WC gives LaIr3 (R-3m) (at 12 GPa) a DOS within ~0.4 eV of E$_F$ of 0.848 states/eV per atom. AM05 gives NbW$_2$Al (No. 225) an enthalpy of formation of 0.15 eV atom⁻¹. DFT (PBEsol) predicts that Mg$_3$Cd$_2$Zn$_3$S$_8$ (No. 35) has a m$_e$* of 0.19 m0. PET-OMAD-S (machine-learned potential) predicts that Hg$_2$PbSnS$_4$ (No. 65) has a cell volume per atom of 22.2 Å³/atom. PET-OMat-S (machine-learned potential) gives Y$_2$GeMoS$_8$ (No. 119) an arithmetic mean of the Voigt and Reuss shear moduli of 20.41 GPa, a VRH Young's modulus of 53.80 GPa, an elastic stiffness constant C$_{11}$ of 81.11 GPa, an elastic stiffness constant C$_{12}$ of 15.83 GPa, an elastic stiffness constant C$_{13}$ of 35.87 GPa and an elastic stiffness constant C$_{33}$ of 126.8 GPa. DFT-LDA predicts that Cd$_2$Zn$_2$S$_3$Se (No. 156) (remark: doubtful: it includes the strain energy of another functional's geometry) has an enthalpy of formation of -0.71 eV atom⁻¹. r2SCAN meta-GGA gives In$_4$GaNSb$_4$ (No. 8) a density of 5.920 g cm⁻³, an average nearest-neighbor distance ⟨d$_{NN}$⟩ of 2.506 Å, a unit-cell parameter a of 14.34 Å, a unit-cell edge length b of 4.369 Å, a lattice parameter c of 10.63 Å and a β angle of the conventional unit cell of 119.8 deg. DFT (PBEsol) predicts that Pr$_2$MgSnO$_6$ (No. 123) has a cell volume per atom of 12.4 Å³/atom. Measurements on MgAl2O4 (spinel, Fd-3m) find a formation enthalpy of -2299.3 kJ/mol (298 K). SevenNet-0+D3(BJ) (machine-learned potential) gives magnesium aluminate (No. 74) an enthalpy of formation of -3.06 eV atom⁻¹. DFT (PBEsol) predicts that Nb$_4$WSi$_5$ (No. 166) has a cell volume per atom of 16.3 Å³/atom. PBE+D3(BJ) gives ordered GaTe$_{0.5}$Se$_{0.5}$ (No. 156) ((0001)-plane biaxial strain: +1.6%) an out-of-plane strain normal to (0001) of -1.218 %. GFN1-xTB (tight binding) gives hcp iridium (remark: without LO-TO splitting) a maximum zone-center phonon frequency (no LO-TO splitting) of 104 1/cm. DFT (PBE) gives WIr$_2$Al (No. 225) a DOS within ~0.2 eV of E$_F$ of 1.411 states/eV per atom and a Fermi velocity averaged over the Fermi surface of 2.567 10⁵ m/s. PBE+D3(BJ) gives NbW$_3$Se$_6$Te$_2$ (No. 6) a calculated band gap E$_g$ of 0.00 eV. Stillinger-Weber (force field) gives ordered Cd$_{0.5}$Zn$_{0.5}$S (No. 46) ((100)-plane biaxial strain: -1.5%) a cell volume per atom of 21.8 Å³/atom. DFT (PBEsol) gives ordered In$_{0.25}$Ga$_{0.75}$N (No. 115) a cell volume per atom of 12.3 Å³/atom.